Simulation summary

compound, space group, system, theory, work function Φ [eV]
Zr8NO2, P-3m1, "(10-10) surface, 17.5 Å film", r2SCAN+D3(BJ), 3.15